Computed values

Q: What does HSE06 hybrid DFT give for vanadium (V, which isn't a vacancy) on Si's site next to interstitial H in 4H-SiC in P63mc (4H polytype, charge +1, spin 1/2, on the quasi-cubic site of Si, about C1 symmetry, nucleus: C with 3 Si at 1.87 to 1.91 Å and 1 V at 1.89 Å, 1.89 Å from the atom with the most spin)?
A: The principal ¹³C hyperfine value (smallest in size) is -14.8 MHz, the principal ¹³C hyperfine value (middle in size) is -15.8 MHz, the principal ¹³C hyperfine value (largest in size) is -20.9 MHz and the core-polarization part of the isotropic ¹³C hyperfine coupling is 6.10 MHz.